Calculated properties

1. HNiO2 (Cmcm): DFT-LDA density of states within about 0.2 eV of the Fermi level 0.315 states/eV per atom
2. GeSi3C3Sn (P3m1, trigonal), biaxially strained by +2.4% in the (11-20) plane: GFN1-xTB (tight binding) density of states within about 0.2 eV of the Fermi level 0.137 states/eV per atom, energy relative to the unstrained cell 14.71 meV/atom, mean in-plane stress, positive in tension 6.802 GPa
3. MnRuO3 (R3c, rhombohedral), biaxially strained by +2% in the (0001) plane: PW91 density of states within about 0.2 eV of the Fermi level 0.426 states/eV per atom, spin polarisation near the Fermi level 93.99 %, largest spin moment on one atom 3.372 μB
4. AgCuS2 (P21/c): DFT-LDA density of states within about 0.2 eV of the Fermi level 0.388 states/eV per atom
5. Ga (I-43d, cubic), biaxially strained by +1% in the (111) plane: PBE+D4 density of states within about 0.2 eV of the Fermi level 0.394 states/eV per atom
6. 1T-TiSe2 (P-3m1, trigonal), biaxially strained by +0.8% in the (0001) plane: DFT (PBEsol) density of states within about 0.2 eV of the Fermi level 0.309 states/eV per atom, mean Fermi velocity 3.781 10⁵ m/s
7. Au4InSn (R3, rhombohedral): DFT (PBE) density of states within about 0.2 eV of the Fermi level 0.290 states/eV per atom
8. VMoN2 (P63/mmc), -1.6% biaxial strain in the (0001) plane: LAK density of states within about 0.2 eV of the Fermi level 0.252 states/eV per atom
9. YSbTeSe (R3m, rhombohedral): WC density of states within about 0.2 eV of the Fermi level 0.486 states/eV per atom, mean Fermi velocity 4.409 10⁵ m/s
10. Sc2V2CoCu (P4/mmm, tetragonal): WC density of states within about 0.2 eV of the Fermi level 0.775 states/eV per atom, spin polarisation near the Fermi level 4.02 %, largest spin moment on one atom 0.675 μB
11. MoReS2Se2, sheet: DFT-LDA density of states within about 0.2 eV of the Fermi level 0.466 states/eV per atom
12. NbTaTe4 (P-6m2): rev-vdW-DF2 density of states within about 0.2 eV of the Fermi level 0.983 states/eV per atom